{"compound": "MgZnSeTe", "space_group": "R3m", "method": "PBEsol", "remark": "without LO-TO splitting", "top zone-centre optical mode [cm^-1]": 272}